Computed values

Within PET-OMat-S (machine-learned potential), In6AsSb5 (space group P-4m2) is found to have a ΔEf of -0.13 eV/atom. Within GGA-PBE, the beryllium zinc oxide BeZn3O4 (space group P3m1) (remark: doubtful: it includes the strain energy of another functional's geometry) is found to have a ΔEf of -1.70 eV/atom. the tungsten phosphide WP (space group P-6m2) was studied in r²SCAN, where its ΔEf equals -0.43 eV/atom. Within r²SCAN, Li8Te3O (space group Pm-3m) is found to have a ΔEf of -1.21 eV/atom. Within PBE+U, Li2VOF5 (space group P3_1) is found to have a ΔEf of -2.96 eV/atom. Within GGA-PBEsol, Hf4CN3 (space group Pm-3m) (remark: doubtful: it includes the strain energy of another functional's geometry) is found to have a ΔEf of -1.84 eV/atom. Within GGA-PBE, PtInAl2 (space group P-3m1) (remark: doubtful: it includes the strain energy of another functional's geometry) is found to have a ΔEf of -0.46 eV/atom. MoZrN2 (space group P4/mmm) was studied in RPBE, where its ΔEf equals -0.73 eV/atom. PdRu5GeSi5 (space group P4mm) was studied in GGA-PBE (remark: doubtful: it includes the strain energy of another functional's geometry), where its ΔEf equals -0.36 eV/atom. the gallium indium nitride GaIn2N3 (space group P3m1) was studied in PET-OMAD-S (machine-learned potential), where its ΔEf equals -0.15 eV/atom. RhCu5Al2 (space group R-3m) was studied in GGA-PBEsol (remark: doubtful: it includes the strain energy of another functional's geometry), where its ΔEf equals -0.24 eV/atom. the manganese gallium nitride Mn3GaN (space group Pm-3m) was studied in SevenNet-l3i5 (machine-learned potential), where its ΔEf equals -0.36 eV/atom.